Calculated properties

With rev-vdW-DF2, we obtain for CNCNC on Ni(111) a minimum bond length from adsorbed-species carbon to surface nickel of 1.86 angstrom, a minimum bond length from adsorbed-species nitrogen to surface nickel of 2.20 angstrom and a d_max(C-N) within the adsorbate of 1.39 angstrom.

With rev-vdW-DF2, we obtain for CH₃CH₂CHC* on Al/Ni-terminated NiAl(110) a minimum bond length from adsorbed-species carbon to surface nickel of 1.91 angstrom, a minimum bond length from adsorbed-species carbon to surface aluminum of 2.15 angstrom and a r_max(C–C), adsorbate-internal bonds of 1.53 angstrom.

With rev-vdW-DF2, we obtain for CH₃CH(CH₂)NCHCNCCH₂ adsorbed on δ-Ni₂Si(100) (b < a < c setting) with Ni termination a minimum bond length from adsorbed-species carbon to surface nickel of 1.93 angstrom, a minimum bond length from adsorbed-species nitrogen to surface nickel of 1.94 angstrom, a r_max(C–C), adsorbate-internal bonds of 1.53 angstrom and a d_max(C-N) within the adsorbate of 1.47 angstrom.